Simulation summary

Formula & Symmetry & Case & Functional & Remark & Result \\
\hline
Cu & Fm$\bar{3}$m, no. 225 & under [211] uniaxial tensile stress & r2SCAN & not checked against measurements; approximate; only a few wavevectors were tested & true stress at the first instability (an elastic one) 10.5 GPa; engineering tensile strain at the first instability 8.1 % \\
Ru & Fm-3m & under a constant hydrostatic pressure of 8 GPa, in tension along [100], other stresses relaxed, stress and strain counted from the hydrostatic state & r2SCAN & not checked against measurements; approximate; only a few wavevectors were tested & true stress at the first instability (by a soft phonon) 26.7 GPa; engineering tensile strain at the first instability 7.6 % \\
WC & P$\bar{6}$m2, no. 187 & WC structure, uniaxial tensile stress along [0001] superimposed on a constant 2 GPa hydrostatic tension, stress and strain measured from the hydrostatically prestressed state & r2SCAN & not checked against measurements; approximate; only a few wavevectors were tested & true stress at the first instability (by a soft phonon) 81.9 GPa; engineering tensile strain at the first instability 12.4 % \\